{"formula": "Si dangling bond (backed by three O) with added H near the interface of SiO2 on Si(110)", "case": "in the amorphous SiO₂, 4.3 Å away from interface 2", "xc": "HISS", "remark": "one site in one model; shallow levels aren't counted; a lower structure may be missing", "single stable charge state over the full range of E_F in the Si gap [e]": 0.00}